Computed values

[HSE06 on r2SCAN geometries] InGaZnO4 (amorphous, quench rate = 3 K/ps), Ga atom (bonded to 5 O at 1.86 to 2.04 Å), defect-free, melt-quenched sample 7 (remark: such values missed their lab check; a learned potential made the glass): NQCC C_Q for Ga-71 = -13.7 MHz